* a-InGaZnO4 model prepared by cooling at 270 K/ps, O vacancy (charge +1; the missing O was bonded to 1 In, 1 Ga and 2 Zn; nearest metals Ga at 1.8 Å, In at 2.1 Å, Zn at 2.3 Å, Zn at 2.5 Å and In at 3.6 Å): DFT-HSE06 (remark: not checked against measurements; a learned potential made the glass) energy relative to the average of the states with one more and one fewer electron (positive means this form is never stable) 0.33 eV
* MoCpN(CO)2 adsorbed on Mo(110): optB88-vdW//rev-vdW-DF2 (remark: the same calculation in rev-vdW-DF2 missed its lab check) formation energy relative to Mo(s), CH4(g), H2O(g), NH3(g) and H2(g) 3.51 eV
* hafnium(III) nitride (HfN) (space group Fm-3m), tungsten-for-hafnium substitution, element-rich limits at μi = μi(pure element) or where a vacancy formation energy reaches zero, other compounds neglected: optB86b-vdW on r²SCAN geometries (remark: not checked against measurements) solution energy of W under Hf-rich conditions, relative to bulk W 3.23 eV, solution energy of W under N-rich conditions, relative to bulk W 1.57 eV
* gas-phase dissociative electron attachment e⁻ + NEtMe2 → NEtMe⁻ + CH3, parent molecule: ethyldimethylamine: r²SCAN-D4//ωB97X-D3(BJ) (remark: not checked against measurements) thermodynamic threshold (T = 0 K) 2.34 eV